Computed values

- tetragonal Ru2Ir9Co (space group P4/mmm), +1% biaxial strain in the (100) plane: DFT (PBEsol) volume 14 Å³/atom